DFT results

Crystal, Case, Method, Remark, Result
a free-standing (110) film of 8 cation layers cut from polar orthorhombic (Pca21) ZrO2, "polar axis c, in-plane lattice relaxed, with areas as cut, bare", r2SCAN+rVV10, not checked against measurements, mean bond length of O bound to 2 cations (at the surface) 2.01 Å; mean Bader charge of O bound to 2 cations (at the surface) -1.26 e; mean bond length of O bound to 3 cations (at the surface) 2.12 Å; mean Bader charge of O bound to 3 cations (at the surface) -1.32 e
"freestanding (100)-oriented Hf0.5Zr0.5O2 thin film 4 cation layers thick, cut from the ferroelectric orthorhombic Pca2_1 phase", "adsorbate-free, polar along c, Hf and Zr ordered in alternate layers", r2SCAN+rVV10, not checked against measurements; it may have no barrier to the lower form; only metastable, mean bond length of O bound to 2 cations (at the polarization's positive face) 2.02 Å; mean Bader charge of O bound to 2 cations (at the polarization's positive face) -1.27 e; mean bond length of O bound to 3 cations (at the polarization's positive face) 2.12 Å; mean Bader charge of O bound to 3 cations (at the polarization's positive face) -1.33 e